Task: estimate the DFT (r2SCAN) result for Ti<sub>6</sub>Pb<sub>2</sub>O in P-3m1.
Answer: E<sub>form</sub> -0.8 eV atom⁻¹

Q: What does hybrid DFT (HSE06) give for TbAgSe2 in I41md (remark: 4f moments left out)?
A: The total magnetic moment per atom is 0.0 μB/atom.